{"formula": "L12 Pt₃Ag", "sg": "Pm3̄m", "xc": "r2SCAN", "lattice vibrational free energy at 50 K [meV/atom]": 22, "lattice vibrational free energy at 100 K [meV/atom]": 16, "lattice vibrational free energy at 200 K [meV/atom]": -9, "lattice vibrational free energy at 298 K [meV/atom]": -46, "lattice vibrational free energy at 600 K [meV/atom]": -204, "lattice vibrational free energy at 1000 K [meV/atom]": -472}
{"formula": "SrAs2O6", "sg": "P63/mcm", "xc": "r2SCAN", "lattice vibrational free energy at 50 K [meV/atom]": 79, "lattice vibrational free energy at 100 K [meV/atom]": 78, "lattice vibrational free energy at 200 K [meV/atom]": 70, "lattice vibrational free energy at 298 K [meV/atom]": 57, "lattice vibrational free energy at 600 K [meV/atom]": -18, "lattice vibrational free energy at 1000 K [meV/atom]": -171}
{"formula": "NaGaTe2", "sg": "I4/mcm", "xc": "r2SCAN+rVV10", "lattice vibrational free energy at 50 K [meV/atom]": 19, "lattice vibrational free energy at 100 K [meV/atom]": 12, "lattice vibrational free energy at 200 K [meV/atom]": -16, "lattice vibrational free energy at 298 K [meV/atom]": -57, "lattice vibrational free energy at 600 K [meV/atom]": -224, "lattice vibrational free energy at 1000 K [meV/atom]": -506}
{"formula": "ordered GeSe₀.₅S₀.₅", "sg": "R3m", "xc": "r2SCAN+rVV10", "lattice vibrational free energy at 50 K [meV/atom]": 28, "lattice vibrational free energy at 100 K [meV/atom]": 22, "lattice vibrational free energy at 200 K [meV/atom]": -2, "lattice vibrational free energy at 298 K [meV/atom]": -37, "lattice vibrational free energy at 600 K [meV/atom]": -187, "lattice vibrational free energy at 1000 K [meV/atom]": -444}
{"formula": "BaLaAuSe2S", "sg": "Cmcm", "xc": "r2SCAN+rVV10", "lattice vibrational free energy at 50 K [meV/atom]": 21, "lattice vibrational free energy at 100 K [meV/atom]": 13, "lattice vibrational free energy at 200 K [meV/atom]": -15, "lattice vibrational free energy at 298 K [meV/atom]": -55, "lattice vibrational free energy at 600 K [meV/atom]": -221, "lattice vibrational free energy at 1000 K [meV/atom]": -502}
{"formula": "bismuth selenide bromide", "sg": "Pnma", "xc": "r2SCAN+rVV10", "lattice vibrational free energy at 50 K [meV/atom]": 17, "lattice vibrational free energy at 100 K [meV/atom]": 9, "lattice vibrational free energy at 200 K [meV/atom]": -22, "lattice vibrational free energy at 298 K [meV/atom]": -65, "lattice vibrational free energy at 600 K [meV/atom]": -241, "lattice vibrational free energy at 1000 K [meV/atom]": -534}
{"formula": "5H-CaAlSi", "sg": "P-6m2", "xc": "r2SCAN", "lattice vibrational free energy at 50 K [meV/atom]": 41, "lattice vibrational free energy at 100 K [meV/atom]": 38, "lattice vibrational free energy at 200 K [meV/atom]": 24, "lattice vibrational free energy at 298 K [meV/atom]": -1, "lattice vibrational free energy at 600 K [meV/atom]": -117, "lattice vibrational free energy at 1000 K [meV/atom]": -330}
{"formula": "silicon sesquitelluride", "sg": "P3̄1m", "xc": "r2SCAN+rVV10", "lattice vibrational free energy at 50 K [meV/atom]": 29, "lattice vibrational free energy at 100 K [meV/atom]": 23, "lattice vibrational free energy at 200 K [meV/atom]": 0.0, "lattice vibrational free energy at 298 K [meV/atom]": -34, "lattice vibrational free energy at 600 K [meV/atom]": -182, "lattice vibrational free energy at 1000 K [meV/atom]": -437}
{"formula": "In₂Ga₃P₃S₃", "sg": "Pmm2", "xc": "r2SCAN", "lattice vibrational free energy at 50 K [meV/atom]": 41, "lattice vibrational free energy at 100 K [meV/atom]": 37, "lattice vibrational free energy at 200 K [meV/atom]": 21, "lattice vibrational free energy at 298 K [meV/atom]": -5, "lattice vibrational free energy at 600 K [meV/atom]": -126, "lattice vibrational free energy at 1000 K [meV/atom]": -344}
{"formula": "Nb₅B₆", "sg": "Cmmm", "xc": "r2SCAN", "lattice vibrational free energy at 50 K [meV/atom]": 78, "lattice vibrational free energy at 100 K [meV/atom]": 77, "lattice vibrational free energy at 200 K [meV/atom]": 72, "lattice vibrational free energy at 298 K [meV/atom]": 60, "lattice vibrational free energy at 600 K [meV/atom]": -10, "lattice vibrational free energy at 1000 K [meV/atom]": -157}
{"formula": "CsGa3(SeO3)2F6", "sg": "P63mc", "xc": "r2SCAN", "lattice vibrational free energy at 50 K [meV/atom]": 61, "lattice vibrational free energy at 100 K [meV/atom]": 58, "lattice vibrational free energy at 200 K [meV/atom]": 46, "lattice vibrational free energy at 298 K [meV/atom]": 26, "lattice vibrational free energy at 600 K [meV/atom]": -72, "lattice vibrational free energy at 1000 K [meV/atom]": -258}
{"formula": "BaSrRhO₃", "sg": "C2/m", "xc": "r2SCAN", "lattice vibrational free energy at 50 K [meV/atom]": 46, "lattice vibrational free energy at 100 K [meV/atom]": 43, "lattice vibrational free energy at 200 K [meV/atom]": 29, "lattice vibrational free energy at 298 K [meV/atom]": 5, "lattice vibrational free energy at 600 K [meV/atom]": -107, "lattice vibrational free energy at 1000 K [meV/atom]": -314}
{"formula": "PbAl(OH)2F3", "sg": "P-1", "xc": "r2SCAN+rVV10", "lattice vibrational free energy at 50 K [meV/atom]": 119, "lattice vibrational free energy at 100 K [meV/atom]": 117, "lattice vibrational free energy at 200 K [meV/atom]": 107, "lattice vibrational free energy at 298 K [meV/atom]": 91, "lattice vibrational free energy at 600 K [meV/atom]": 12, "lattice vibrational free energy at 1000 K [meV/atom]": -144}
{"formula": "BaYCuSe₃", "sg": "Cmcm", "xc": "r2SCAN+rVV10", "lattice vibrational free energy at 50 K [meV/atom]": 23, "lattice vibrational free energy at 100 K [meV/atom]": 17, "lattice vibrational free energy at 200 K [meV/atom]": -7, "lattice vibrational free energy at 298 K [meV/atom]": -43, "lattice vibrational free energy at 600 K [meV/atom]": -197, "lattice vibrational free energy at 1000 K [meV/atom]": -462}
{"formula": "Ag2ZnSnTeS3", "sg": "Cm", "xc": "r2SCAN+rVV10", "lattice vibrational free energy at 50 K [meV/atom]": 28, "lattice vibrational free energy at 100 K [meV/atom]": 22, "lattice vibrational free energy at 200 K [meV/atom]": -3, "lattice vibrational free energy at 298 K [meV/atom]": -38, "lattice vibrational free energy at 600 K [meV/atom]": -190, "lattice vibrational free energy at 1000 K [meV/atom]": -450}
{"formula": "InHf₂(PO₄)₃", "sg": "R3̄c", "xc": "r2SCAN", "lattice vibrational free energy at 50 K [meV/atom]": 86, "lattice vibrational free energy at 100 K [meV/atom]": 83, "lattice vibrational free energy at 200 K [meV/atom]": 72, "lattice vibrational free energy at 298 K [meV/atom]": 54, "lattice vibrational free energy at 600 K [meV/atom]": -33, "lattice vibrational free energy at 1000 K [meV/atom]": -200}
{"formula": "CoSn-type NiIn", "xc": "r2SCAN", "lattice vibrational free energy at 50 K [meV/atom]": 28, "lattice vibrational free energy at 100 K [meV/atom]": 24, "lattice vibrational free energy at 200 K [meV/atom]": 4, "lattice vibrational free energy at 298 K [meV/atom]": -28, "lattice vibrational free energy at 600 K [meV/atom]": -167, "lattice vibrational free energy at 1000 K [meV/atom]": -412}
{"formula": "La₃Pt₄", "sg": "R3̄", "xc": "r2SCAN", "lattice vibrational free energy at 50 K [meV/atom]": 13, "lattice vibrational free energy at 100 K [meV/atom]": 3, "lattice vibrational free energy at 200 K [meV/atom]": -32, "lattice vibrational free energy at 298 K [meV/atom]": -79, "lattice vibrational free energy at 600 K [meV/atom]": -268, "lattice vibrational free energy at 1000 K [meV/atom]": -579}
{"formula": "Sc4GeSe3", "sg": "I4/mmm", "xc": "r2SCAN", "lattice vibrational free energy at 50 K [meV/atom]": 32, "lattice vibrational free energy at 100 K [meV/atom]": 29, "lattice vibrational free energy at 200 K [meV/atom]": 12, "lattice vibrational free energy at 298 K [meV/atom]": -16, "lattice vibrational free energy at 600 K [meV/atom]": -145, "lattice vibrational free energy at 1000 K [meV/atom]": -376}
{"formula": "Nb₅Ge₃B", "sg": "P6₃/mcm", "xc": "r2SCAN", "lattice vibrational free energy at 50 K [meV/atom]": 42, "lattice vibrational free energy at 100 K [meV/atom]": 40, "lattice vibrational free energy at 200 K [meV/atom]": 27, "lattice vibrational free energy at 298 K [meV/atom]": 3, "lattice vibrational free energy at 600 K [meV/atom]": -109, "lattice vibrational free energy at 1000 K [meV/atom]": -317}
{"formula": "Ti2GaN", "sg": "P63/mmc", "xc": "r2SCAN", "lattice vibrational free energy at 50 K [meV/atom]": 59, "lattice vibrational free energy at 100 K [meV/atom]": 57, "lattice vibrational free energy at 200 K [meV/atom]": 47, "lattice vibrational free energy at 298 K [meV/atom]": 30, "lattice vibrational free energy at 600 K [meV/atom]": -63, "lattice vibrational free energy at 1000 K [meV/atom]": -241}
{"formula": "BiInS₃", "sg": "Pnma", "xc": "r2SCAN+rVV10", "lattice vibrational free energy at 50 K [meV/atom]": 32, "lattice vibrational free energy at 100 K [meV/atom]": 27, "lattice vibrational free energy at 200 K [meV/atom]": 7, "lattice vibrational free energy at 298 K [meV/atom]": -24, "lattice vibrational free energy at 600 K [meV/atom]": -162, "lattice vibrational free energy at 1000 K [meV/atom]": -404}
{"formula": "herderite (CaBe(PO₄)F)", "xc": "r2SCAN", "lattice vibrational free energy at 50 K [meV/atom]": 94, "lattice vibrational free energy at 100 K [meV/atom]": 93, "lattice vibrational free energy at 200 K [meV/atom]": 86, "lattice vibrational free energy at 298 K [meV/atom]": 74, "lattice vibrational free energy at 600 K [meV/atom]": 6, "lattice vibrational free energy at 1000 K [meV/atom]": -136}
{"formula": "Ba₂Zn₂As₃", "sg": "C2/m", "xc": "r2SCAN+rVV10", "lattice vibrational free energy at 50 K [meV/atom]": 22, "lattice vibrational free energy at 100 K [meV/atom]": 16, "lattice vibrational free energy at 200 K [meV/atom]": -9, "lattice vibrational free energy at 298 K [meV/atom]": -45, "lattice vibrational free energy at 600 K [meV/atom]": -202, "lattice vibrational free energy at 1000 K [meV/atom]": -469}
{"formula": "Gd₂W₂O₉", "sg": "P1̄", "xc": "r2SCAN", "lattice vibrational free energy at 50 K [meV/atom]": 68, "lattice vibrational free energy at 100 K [meV/atom]": 66, "lattice vibrational free energy at 200 K [meV/atom]": 55, "lattice vibrational free energy at 298 K [meV/atom]": 37, "lattice vibrational free energy at 600 K [meV/atom]": -54, "lattice vibrational free energy at 1000 K [meV/atom]": -229}
{"formula": "Ba2NiWO6", "sg": "Fm-3m", "xc": "r2SCAN+U", "lattice vibrational free energy at 50 K [meV/atom]": 58, "lattice vibrational free energy at 100 K [meV/atom]": 56, "lattice vibrational free energy at 200 K [meV/atom]": 45, "lattice vibrational free energy at 298 K [meV/atom]": 25, "lattice vibrational free energy at 600 K [meV/atom]": -73, "lattice vibrational free energy at 1000 K [meV/atom]": -258}
{"formula": "CuCoSnS4", "sg": "Imma", "xc": "r2SCAN", "lattice vibrational free energy at 50 K [meV/atom]": 43, "lattice vibrational free energy at 100 K [meV/atom]": 41, "lattice vibrational free energy at 200 K [meV/atom]": 28, "lattice vibrational free energy at 298 K [meV/atom]": 5, "lattice vibrational free energy at 600 K [meV/atom]": -106, "lattice vibrational free energy at 1000 K [meV/atom]": -311}
{"formula": "AgAsS", "sg": "Pnma", "xc": "r2SCAN", "lattice vibrational free energy at 50 K [meV/atom]": 28, "lattice vibrational free energy at 100 K [meV/atom]": 22, "lattice vibrational free energy at 200 K [meV/atom]": -3, "lattice vibrational free energy at 298 K [meV/atom]": -39, "lattice vibrational free energy at 600 K [meV/atom]": -191, "lattice vibrational free energy at 1000 K [meV/atom]": -452}
{"formula": "pseudobrookite-type ferrous dititanate", "xc": "r2SCAN+U", "lattice vibrational free energy at 50 K [meV/atom]": 69, "lattice vibrational free energy at 100 K [meV/atom]": 68, "lattice vibrational free energy at 200 K [meV/atom]": 61, "lattice vibrational free energy at 298 K [meV/atom]": 46, "lattice vibrational free energy at 600 K [meV/atom]": -34, "lattice vibrational free energy at 1000 K [meV/atom]": -196}
{"formula": "Y2ZnTiO6", "sg": "R3", "xc": "r2SCAN", "lattice vibrational free energy at 50 K [meV/atom]": 62, "lattice vibrational free energy at 100 K [meV/atom]": 61, "lattice vibrational free energy at 200 K [meV/atom]": 52, "lattice vibrational free energy at 298 K [meV/atom]": 35, "lattice vibrational free energy at 600 K [meV/atom]": -54, "lattice vibrational free energy at 1000 K [meV/atom]": -227}
{"formula": "BiMg2O2(PO4)", "sg": "Pnma", "xc": "r2SCAN", "lattice vibrational free energy at 50 K [meV/atom]": 80, "lattice vibrational free energy at 100 K [meV/atom]": 78, "lattice vibrational free energy at 200 K [meV/atom]": 70, "lattice vibrational free energy at 298 K [meV/atom]": 54, "lattice vibrational free energy at 600 K [meV/atom]": -26, "lattice vibrational free energy at 1000 K [meV/atom]": -185}
{"formula": "Ba3GaS4Cl", "sg": "Pnma", "xc": "r2SCAN+rVV10", "lattice vibrational free energy at 50 K [meV/atom]": 28, "lattice vibrational free energy at 100 K [meV/atom]": 23, "lattice vibrational free energy at 200 K [meV/atom]": 0.0, "lattice vibrational free energy at 298 K [meV/atom]": -33, "lattice vibrational free energy at 600 K [meV/atom]": -179, "lattice vibrational free energy at 1000 K [meV/atom]": -432}